DFT results

SevenNet-l3i5 (machine-learned potential) gives Mo<sub>3</sub>TiCN<sub>3</sub> [P3m1, trigonal] an arithmetic mean of the Voigt and Reuss shear moduli of 107.9 GPa, a Hill Young's modulus E<sub>H</sub> of 289.1 GPa, a stiffness matrix element C11 of 452.4 GPa, a stiffness matrix element C12 of 241.5 GPa, a stiffness matrix element C13 of 170.7 GPa and a stiffness matrix element C33 of 660.6 GPa.